Ni2Nb2SiGe [Imma, No. 74] | TM | average volume per atom 13.7 Å³ per atom
SrB2HfO6 [R-3c] | SevenNet-l3i5 (machine-learned potential) | heat of formation -3.00 eV/atom
Cs2GeP2 [Ibam, No. 72] | r2SCAN meta-GGA | static relative permittivity 9.8
zincblende CdSe, +3% uniaxial strain along [110] | HSE06 hybrid DFT | wavenumber of the lowest-lying optical phonon at the Brillouin zone centre (negative if imaginary) 156.8 cm⁻¹
Al4GeSnO10 [Amm2, No. 38] | r2SCAN meta-GGA (remark: doubtful) | harmonic average of the effective mass of holes over crystal directions 2.965 m_0
GaY2N3 [Immm, No. 71] | r2SCAN meta-GGA | average electronic part of the relative permittivity 8.513 | polarization-averaged long-wavelength refractive index 2.918
Zn2CdMgSe4 [R3m, No. 160] | r2SCAN meta-GGA | theoretical density 4.823 g/cm³ | average distance from each atom to its closest neighbor 2.495 Å | a 4.130 Å | cell length c 40.79 Å | mean distance d_avg of the 4 nearest atoms from the Se site 2.538 Å
MgNbPt2 [P4/mmm] | HISS | calculated bandgap energy 0.00 eV
Bi2Sc3 [R-3m, No. 166] | HSE06 hybrid DFT | N(E) within ~0.2 eV of E_F 0.826 states/eV per atom
Au6PdAl [I4/mmm, No. 139], on the lattice of MgPdAu6 | HSE06 hybrid DFT | calculated bandgap energy 0.00 eV
ordered Sn0.125Ge0.25Si0.625 [Pmm2, No. 25] | MACE-MPA-0 (machine-learned potential) | heat of formation 0.07 eV/atom
Mn2GeS4 [I-42m, No. 121] | TASK | net magnetization 0.00 Bohr magnetons per atom
CdSiPBi [I212121, No. 24], +1.2% uniaxial strain along [010] | r2SCAN meta-GGA | wavenumber of the lowest-lying optical phonon at the Brillouin zone centre (negative if imaginary) 37.81 cm⁻¹
MnSiO3 [Pmma] | HSE06 hybrid DFT (remark: not the ground state) | largest local spin magnetic moment μ_spin 4.310 μB
Ga2Mg2Se3Te2 [P-3m1, No. 164] | rev-vdW-DF2 | wavenumber of the lowest-lying optical phonon at the Brillouin zone centre (negative if imaginary) 28.06 cm⁻¹ | mean κ_lat (T = 300 K) 2.884 W/mK | in-plane (⊥ c) lattice thermal conductivity at room temperature 3.987 W/mK | lattice thermal conductivity κ_L along c at room temperature 0.677 W/mK | directionally averaged lattice thermal conductivity at room temperature without isotope scattering 2.942 W/mK
W2VTi [Cmmm, No. 65] | BEEF-vdW | average volume per atom 15.5 Å³ per atom
Hf6CNO [P312, No. 149] | rev-vdW-DF2 | N(E) within ~0.4 eV of E_F 0.693 states/eV per atom | enthalpy of mixing ΔH_mix from the P-31m end members Hf6N2O and Hf6C2O -2.119 meV/atom
SnRb4P2 [R-3m, No. 166] | HSE06 hybrid DFT | calculated bandgap energy 0.00 eV
AlCuBe2Te4 [I-42m, No. 121] | HSE06 hybrid DFT | average volume per atom 24.9 Å³ per atom
ordered W0.5Mo0.5Ni [Pm, No. 6] | MACE-MPA-0 (machine-learned potential) | wavenumber of the lowest-lying optical phonon at the Brillouin zone centre (negative if imaginary) 93.53 cm⁻¹
In2AuAg [P-3m1, No. 164] | r2SCAN meta-GGA | N(E) within ~0.2 eV of E_F 0.401 states/eV per atom | average Fermi velocity 10.61 10⁵ m/s | intraband plasma frequency ω_p (isotropic average) 7.894 eV | ħω_p,ab 8.244 eV | c-axis Drude plasma frequency 7.143 eV | direction-averaged ρλ 9.404 10⁻¹⁶ Ω m²
YInSc2N4 [Cmmm, No. 65] | DFT-LDA | average volume per atom 12.0 Å³ per atom
stannite SnZnAg2S4 | HSE06 hybrid DFT | average volume per atom 23.2 Å³ per atom
Ga2Al3P2N3 [R3m] | DFT (PBEsol) | average volume per atom 14.3 Å³ per atom
PbBi2CdO6 [R3, No. 146] | DFT (PBEsol) | wavenumber of the lowest-lying optical phonon at the Brillouin zone centre (negative if imaginary) 81.67 cm⁻¹ | average electronic part of the relative permittivity 6.804 | polarization-averaged long-wavelength refractive index 2.608
BaAl2Se4 [I4/m], on the lattice of BaFe2Se4 | HSE06 hybrid DFT | calculated smallest direct gap 3.348 eV
AlMoSb [I4mm, No. 107] | PET-OMAD-S (machine-learned potential) | Hill-averaged shear modulus G_H 115.4 GPa | Hill Young's modulus E_H 275.3 GPa | elastic modulus C11 263.1 GPa | elastic modulus C12 95.23 GPa | elastic modulus C13 78.21 GPa | elastic modulus C33 314.9 GPa
AlPt [Pm-3m, No. 221], on the lattice of PtCu | AM05 (remark: without LO-TO splitting) | maximum zone-center phonon frequency (no LO-TO splitting) 289 cm⁻¹
NbWTa2C4 [Cmmm, No. 65] | optB88-vdW | calculated bandgap energy 0.00 eV
BSH [P21/m, No. 11], on the lattice of BSF | HSE06+D3 | average distance from each atom to its closest neighbor 1.438 Å | mean first-shell distance ⟨R⟩ for the H site 1.191 Å
Cd4SeO3 [P-43m, No. 215] | DFT (PBEsol) | incompressibility 87 GPa
In4Al2AsSb5 [P3m1] | HSE06 hybrid DFT | heat of formation -0.25 eV/atom